Calculated properties

Calculations on hexagonal Ge2 Pd1 Y3 Zn3 in P-62m with DFT-r2SCAN yield an interband ε2 (0.5 eV) of 14, an interband ε2 (0.75 eV) of 35, an interband ε2 (1 eV) of 24, an interband ε2 (1.25 eV) of 22, an interband ε2 (1.5 eV) of 17 and an interband ε2 (2 eV) of 19.
Calculations on MgAg3Ga3 in R-3 with DFT-r2SCAN yield an interband ε2 (3 eV) of 12 and an interband ε2 (5 eV) of 3.7.